rev-vdW-DF2 run on elementary step Ta(CH3)2(ads) + H(ads) → Ta(CH3)(ads) + CH4(ads) on the Al-terminated (110) surface of Al3Ta finished: Ta-C distance in the transition state (breaking bond) = 2.38 Å, C-H distance in the transition state (forming bond) = 1.43 Å, magnitude of the transition state's imaginary frequency (rigid slab) = 963 cm-1, net Bader charge on the adsorbate in the transition state = -1.20 e, zero-point correction to the forward barrier = 0.05 eV
rev-vdW-DF2 run on reaction TaCp(CO)2* → Ta(CO)2* + (Cp)* on Si-terminated TaSi2(10-12) (remark: the surface itself rearranges; DFT didn't follow the whole path) finished: Ta-C distance in the transition state (breaking bond) = 2.55 Å, magnitude of the transition state's imaginary frequency (rigid slab) = 94 cm-1, net Bader charge on the adsorbate in the transition state = -1.76 e, zero-point correction to the forward barrier = -0.09 eV